Calculated properties

Crystal, System, Functional, Remark, Charge state stable throughout the band gap of Si₀.₇₅Ge₀.₂₅ [e]
"SiO₂ on strained Si₀.₇₅Ge₀.₂₅(001), lattice-matched in-plane to Si", "Si dangling bond (backed by two Si and one Ge, a model of the Pb1 centre) with added SH near the interface, 1.0 angstroms inside the Si₀.₇₅Ge₀.₂₅ from interface 1", r²SCAN, one site in one model; shallow levels aren't counted; a lower structure may be missing; the passivant also bonds to other atoms; its depth differs with its charge, 0.00
P substituting for Si near the interface of HfO₂/SiO₂ on Si₀.₇₅Ge₀.₂₅(001) pseudomorphically strained to Si, "7.3 Å from interface 1 into the Si₀.₇₅Ge₀.₂₅, whose upper (001) face abuts SiO₂", HSE06, one site in one model; shallow levels aren't counted, 1